Calculated properties

Au2AgInSb in P3m1, neutral Sb-on-In antisite, 30-atom cell; r2SCAN+SOC; N(E) within ~0.4 eV of E_F: 0.375 states/eV per atom
NbAu2 in I4/mmm, #139, Nb_Au⁰, supercell of 27 atoms; r²SCAN; N(E) within ~0.4 eV of E_F: 0.643 states/eV per atom
PtAuBi6 in C2/m, #12; AM05; N(E) within ~0.4 eV of E_F: 0.492 states/eV per atom
W3MoSi8 in P4/mmm, #123; rev-vdW-DF2; N(E) within ~0.4 eV of E_F: 0.132 states/eV per atom
Y3AlO in Pm-3m, #221, Lu_Y, substituted fraction x = 1/24; BEEF-vdW; N(E) within ~0.4 eV of E_F: 0.597 states/eV per atom
Ru3Co5Si8 in R3, neutral Co vacancy (next to 7 Si), 32-atom cell; r²SCAN; N(E) within ~0.4 eV of E_F: 0.276 states/eV per atom; DOS spin polarization near E_F: -24.69 %; net magnetic moment of the simulation cell (spin only): 6.791 μB; highest spin magnetic moment among all atomic sites: 0.967 μB
CrPtPdNi in F222, #22; r²SCAN (remark: doubtful); N(E) within ~0.4 eV of E_F: 0.918 states/eV per atom; highest spin magnetic moment among all atomic sites: 3.111 μB
Zr7TiN8 in P4/mmm, #123, H_i⁰, supercell of 32 atoms; r²SCAN; N(E) within ~0.4 eV of E_F: 0.326 states/eV per atom
CoNi2Cu3 in Pm; GGA-PBEsol; N(E) within ~0.4 eV of E_F: 0.960 states/eV per atom; DOS spin polarization near E_F: -51.94 %; highest spin magnetic moment among all atomic sites: 1.594 μB
MnIrCoGe in F-43m, Ag substituting for Ir, 1 in 8; GGA-PBEsol; N(E) within ~0.4 eV of E_F: 0.440 states/eV per atom; DOS spin polarization near E_F: 37.74 %; net magnetic moment of the simulation cell (spin only): 38.04 μB; highest spin magnetic moment among all atomic sites: 3.313 μB
HfNiSiGe in Pm, #6; HSE; N(E) within ~0.4 eV of E_F: 0.209 states/eV per atom; HfNiSi2–HfNiGe2 mixing energy (Cmcm endmembers as reference): 19.77 meV per atom
Pt3Bi2Se2 in I213, Br substituting for Se, 1 in 8; TM; N(E) within ~0.4 eV of E_F: 0.258 states/eV per atom
TaNb2W4Mo in Pmmm, #47, Zr_Nb, substituted fraction x = 1/8; GGA-PBEsol; N(E) within ~0.4 eV of E_F: 0.557 states/eV per atom
Sr3Ir4Sn4 in I-42m; r²SCAN; N(E) within ~0.4 eV of E_F: 0.462 states/eV per atom
Rh5Al in Cmmm, #65, Zn_Al, substituted fraction x = 1/6; GGA-PBEsol; N(E) within ~0.4 eV of E_F: 1.151 states/eV per atom
ZrTa3Ir4Si4 in Pm, #6; HSE; N(E) within ~0.4 eV of E_F: 0.289 states/eV per atom